DFT results

AgSF (P-1) was studied in DFT-r2SCAN, where its C11 equals 101 GPa, its C12 equals 62.5 GPa, its C13 equals 57.2 GPa, its C22 equals 52.8 GPa, its C23 equals 53.9 GPa and its C33 equals 84.3 GPa.